With DFT (r2SCAN), we obtain for the (11-20) surface of Ba2PdCuP2 [P-6m2] (8.3 Å film) a density of states within about 0.2 eV of the Fermi level of 0.524 states/eV per atom.
Calculations on the (110) surface of CaPt$_{2}$Y [#123] (7.3 Å film) with hybrid DFT (HSE06) (remark: doubtful) yield a density of states within about 0.2 eV of the Fermi level of 0.465 states/eV per atom.
Calculations on the (10$\bar{1}$0) surface of La$_{2}$Rh$_{3}$Zn [#194] (14.5 Å film) with DFT (r2SCAN) yield a density of states within about 0.2 eV of the Fermi level of 0.643 states/eV per atom.
Calculations on the (11$\bar{2}$0) surface of Cu$_{2}$Ni$_{7}$ [#162] (6.4 Å film) with hybrid DFT (HSE06) (remark: doubtful: the cells may be in different spin or electronic states, so their differences needn't come from the stated change) yield a density of states within about 0.2 eV of the Fermi level of 0.252 states/eV per atom, a spin polarisation near the Fermi level of -22.56 % and a largest spin moment on one atom of 0.985 μB.
Calculations on the (010) surface of BiIn [#59] (16.9 Å film) with DFT (PBEsol) yield a density of states within about 0.2 eV of the Fermi level of 0.473 states/eV per atom.
With DFT (r2SCAN), we obtain for a thin film exposing the (100) face of AgCu$_{2}$Mg (about 10 Å thick ({110} on the underlying tetragonal axes)) a density of states within about 0.2 eV of the Fermi level of 0.417 states/eV per atom.
Calculations on the (001) surface of Ca$_{2}$Ni [#63] (4.0 Å film) with DFT (LDA) yield a density of states within about 0.2 eV of the Fermi level of 0.642 states/eV per atom.
Calculations on C$_{2}$PSnTi$_{4}$ [#187] with DFT (LDA) yield a density of states within about 0.2 eV of the Fermi level of 0.350 states/eV per atom.